HfSe₃ in P2₁/m, shear strain of +2.25% between the [100] and [010] directions
functional: r2SCAN+D3(BJ)
E_strain: 1.146 meV per atom
shear stress τ: 0.695 GPa

CaCuTeF in P4/nmm, (001) in-plane biaxial strain of -0.75%
functional: SevenNet-0 (machine-learned potential)
E_strain: 0.571 meV per atom
average of the two in-plane principal stresses (tension taken as positive): -0.643 GPa

monoclinic Ag₂CO₃, shear strain of +2.25% between the [001] and [010] directions
functional: DFT (r2SCAN)
E_strain: 0.499 meV per atom
shear stress τ: 0.568 GPa

ordered Cd₀.₆₂₅Hg₀.₃₇₅S in P3m1, (0001) in-plane biaxial strain of -3%
functional: Stillinger-Weber (force field)
E_strain: 18.88 meV per atom
average of the two in-plane principal stresses (tension taken as positive): -4.201 GPa

zinc-blende ZnTe, [111] axis strained uniaxially by -0.8%
functional: DFT (LDA)
E_strain: 0.406 meV per atom
uniaxial tensile stress (negative in compression): -0.578 GPa

LaZrCo₂Si₂ in P3̄m1, (0001) in-plane biaxial strain of -3%
functional: SevenNet-l3i5 (machine-learned potential)
E_strain: 24.23 meV per atom
average of the two in-plane principal stresses (tension taken as positive): -7.394 GPa

NaAgF₆ in R3̄, [11̄00] axis strained uniaxially by +2%
functional: SevenNet-l3i5 (machine-learned potential)
E_strain: 0.111 meV per atom
uniaxial tensile stress (negative in compression): 0.140 GPa

NiBi2 in C2/m, +2.4% uniaxial strain along [001], other dimensions held
functional: PET-OMat-S (machine-learned potential)
E_strain: 3.488 meV per atom
uniaxial tensile stress (negative in compression): 1.822 GPa